TiCrC₂ (No. 166)
functional: DFT-PBE
density of states within about 0.4 eV of the Fermi energy: 0.577 states/eV per atom

WSSe (No. 8), 2D slab, 2 layers
functional: rev-vdW-DF2
hole conductivity effective mass (directional harmonic mean): 1.214 m_e

Ta₃Nb₂VN₆ (No. 157)
functional: AM05
density of states within about 0.4 eV of the Fermi energy: 0.164 states/eV per atom

TaW₂ (No. 69), (001) face, 6.8 Å film
functional: PW91
remark: doubtful: it includes the strain energy of another functional's geometry
surface energy γ: 3.18 J m⁻²